Computed values

Compound; Symmetry; System; Theory; V/N [Å³ per atom]
rhombohedral NaLiTa2O6; No. 146; biaxial ε∥ = -3%, (10-10) plane; SevenNet-l3i5 (machine-learned potential); 11